{"compound": "Ti2CN", "space_group": "R-3m", "method": "r2SCAN", "mean density of states in a window of roughly ±0.4 eV centred on E_F [states/eV per atom]": 0.303}
{"compound": "cobalt(II,III) sulfide (Co3S4)", "space_group": "I41/amd", "system": "neutral Co vacancy (VCo) (4-fold site), simulation box of 28 atoms", "method": "PBEsol", "mean density of states in a window of roughly ±0.4 eV centred on E_F [states/eV per atom]": 0.602}
{"compound": "Ba2SrCaNb4O12", "space_group": "I4/mmm", "method": "r2SCAN", "mean density of states in a window of roughly ±0.4 eV centred on E_F [states/eV per atom]": 0.247, "alloy formation enthalpy from the P4/mmm parent compounds BaSrNb2O6 and BaCaNb2O6 [meV atom⁻¹]": 0.583}
{"compound": "TaMo2SnSe3S5", "space_group": "P3m1", "method": "LDA", "mean density of states in a window of roughly ±0.4 eV centred on E_F [states/eV per atom]": 0.328, "alloy formation enthalpy from the P-6m2 parent compounds TaMo2SnS8 and TaMo2SnSe8 [meV atom⁻¹]": 9.457}
{"compound": "L12-ordered CoPd3", "expt.": "CoPd3 (phase not stated): ordered moment = 1.92 μB (for Co, neutron diffraction)", "method": "PBE", "mean density of states in a window of roughly ±0.4 eV centred on E_F [states/eV per atom]": 1.411, "degree of spin polarisation around E_F [%]": -62.72, "maximum site-projected spin moment [μB]": 2.085}
{"compound": "Ca3Ga8", "space_group": "C2/m", "system": "Sn replacing Ga (SnGa) (site 2 of 4), on 1 of 24 sublattice sites", "method": "r2SCAN", "mean density of states in a window of roughly ±0.4 eV centred on E_F [states/eV per atom]": 0.278}
{"compound": "Ta3MoSe5S3", "system": "two-dimensional crystal", "method": "r2SCAN", "mean density of states in a window of roughly ±0.4 eV centred on E_F [states/eV per atom]": 0.472}
{"compound": "HfWN2", "space_group": "P-6m2", "system": "neutral interstitial B (B_i), simulation box of 32 atoms", "method": "PBE", "mean density of states in a window of roughly ±0.4 eV centred on E_F [states/eV per atom]": 0.410}
{"compound": "Ti2Ga", "space_group": "P63/mmc", "system": "In replacing Ga (InGa), on 1 of 12 sublattice sites", "method": "r2SCAN", "mean density of states in a window of roughly ±0.4 eV centred on E_F [states/eV per atom]": 0.980}
{"compound": "Ag3W", "space_group": "Fm-3m", "method": "r2SCAN", "remark": "doubtful", "mean density of states in a window of roughly ±0.4 eV centred on E_F [states/eV per atom]": 0.765}
{"compound": "TiSnPtSe6", "space_group": "P3m1", "method": "PBE", "mean density of states in a window of roughly ±0.4 eV centred on E_F [states/eV per atom]": 0.275}
{"compound": "lanthanum hexaboride (LaB6)", "space_group": "Pm-3m", "system": "N replacing B (NB), on 1 of 24 sublattice sites", "method": "PBEsol", "mean density of states in a window of roughly ±0.4 eV centred on E_F [states/eV per atom]": 0.161}